Zn2As3Br (Cc) by HSE06 => calculated band gap 2.06 eV
ErAu₄ (#87) by PBEsol, harmonic => mean force constant of Au by PBEsol 93 N/m